crystal, symmetry, system, theory, remark, result
TiSiO4, "Cmmm, No. 65", -, r²SCAN, -, maximum first-shell bond length around oxygen 1.997 Å
TiO2(B), C2/m, -0.5% uniaxial strain along [010], r²SCAN, -, maximum first-shell bond length around oxygen 2.135 Å; average transverse strain 0.161 %
MgSiO3, "C2/m, No. 12", +1.6% (001) biaxial strain, r²SCAN, -, maximum first-shell bond length around oxygen 1.710 Å; strain perpendicular to the (001) plane -0.528 %
orthorhombic InVO4, -, +1.5% (100) biaxial strain, r²SCAN, -, maximum first-shell bond length around oxygen 1.773 Å; strain perpendicular to the (100) plane -1.000 %
GaNbO4, "C2/m, No. 12", -1.5% (001) biaxial strain, r²SCAN, -, maximum first-shell bond length around oxygen 2.180 Å; strain perpendicular to the (001) plane 1.194 %
Ca4OS3, "Pmn2_1, No. 31", -, HSE06, -, maximum first-shell bond length around oxygen 2.337 Å
Ag2ZnSiO4, "Pc, No. 7", under uniaxial strain of -0.5% in the [001] direction, HSE06, -, maximum first-shell bond length around oxygen 1.642 Å; average transverse strain 0.201 %
alpha-PbO2-type GeO2, Pbcn, -, r²SCAN, -, maximum first-shell bond length around oxygen 1.936 Å
LuMoO4Br, "P-1, No. 2", under uniaxial strain of +0.8% in the [001] direction, HSE06, -, maximum first-shell bond length around oxygen 1.810 Å; average transverse strain -0.176 %
AgTeO, P1, -3% biaxial strain in the (001) plane, PBEsol, -, maximum first-shell bond length around oxygen 1.915 Å; strain perpendicular to the (001) plane 4.278 %
sinoite (Si2N2O), -, under uniaxial strain of -1.5% in the [001] direction, r²SCAN, -, maximum first-shell bond length around oxygen 1.626 Å; average transverse strain 0.167 %
Ga2O3, "Pbcn, No. 60", -, HSE06, -, maximum first-shell bond length around oxygen 2.131 Å
CuSiO3, Pmma, -, r²SCAN+D3(BJ), not the ground state, maximum first-shell bond length around oxygen 1.661 Å
PbBiVO5, P-1, at 5 GPa, PBEsol, -, maximum first-shell bond length around oxygen 2.164 Å; ΔV/V -11.20 %
Ta2O5, "Cmmm, No. 65", at a pressure of 6 GPa, PBEsol, -, maximum first-shell bond length around oxygen 2.177 Å; ΔV/V -2.453 %
polar orthorhombic ZrO2, -, +1% (010) biaxial strain, r²SCAN, -, maximum first-shell bond length around oxygen 2.309 Å; strain perpendicular to the (010) plane -0.661 %
SrO2, "C2/c, No. 15", -0.75% (001) biaxial strain, r²SCAN, -, maximum first-shell bond length around oxygen 1.502 Å; strain perpendicular to the (001) plane 0.608 %
Mg4ZnO5, Immm, -1% biaxial strain in the (010) plane, r²SCAN, -, maximum first-shell bond length around oxygen 2.121 Å; strain perpendicular to the (010) plane 0.733 %
CaGeO3 perovskite, Pnma, +1% uniaxial strain along [001], r²SCAN, -, maximum first-shell bond length around oxygen 1.913 Å; average transverse strain -0.270 %
CaAl2O4, P21/m, -1.6% biaxial strain in the (001) plane, HSE06, -, maximum first-shell bond length around oxygen 1.984 Å; strain perpendicular to the (001) plane 0.805 %
Li2AlIrO4, P2/m, +2% biaxial strain in the (100) plane, r²SCAN, -, maximum first-shell bond length around oxygen 2.330 Å; strain perpendicular to the (100) plane -1.052 %
Tl2O2ClI, "Pmm2, No. 25", +3.6% (001) biaxial strain, r²SCAN+D3(BJ), -, maximum first-shell bond length around oxygen 2.397 Å; strain perpendicular to the (001) plane -3.839 %
YZr4O9, "P1, No. 1", at a pressure of 5 GPa, r²SCAN, -, maximum first-shell bond length around oxygen 2.697 Å; ΔV/V -2.376 %
ferroelectric NaNO2, -, at a pressure of 10 GPa, PBEsol, -, maximum first-shell bond length around oxygen 1.261 Å; ΔV/V -20.24 %